{"compound": "Co3FeMnNi2Pd", "space_group": "P-1, no. 2", "method": "DFT (PBEsol)", "mean distance from Pd to its 12 nearest neighbours [Å]": 2.518}
{"compound": "palladium platinum telluride (Pd2Pt3Te)", "space_group": "C2/m, no. 12", "method": "DFT (PBEsol)", "mean distance from Pd to its 12 nearest neighbours [Å]": 2.872, "mean distance from Pt to its 12 nearest neighbours [Å]": 2.874}
{"compound": "FeCo4Pd2Pt3 intermetallic", "space_group": "Pmm2, no. 25", "method": "DFT (PBEsol)", "mean distance from Pd to its 12 nearest neighbours [Å]": 2.640}